Computed values

Crystal	Space group	Case	Functional	Result
HfZrCuAl	F-43m	-	PBEsol	N(E) within ~0.2 eV of E$_F$ 1.624 states/eV per atom; Fermi-surface average of v$_F$ 2.333 10⁵ m/s
HfMoN$_2$	P-6m2, #187	uniaxially strained by +1.6% along [1-100]	PBEsol	N(E) within ~0.2 eV of E$_F$ 0.442 states/eV per atom; E$_{strained}$ − E$_{unstrained}$ 1.442 meV/atom; axial stress under uniaxial loading (tensile positive) 2.177 GPa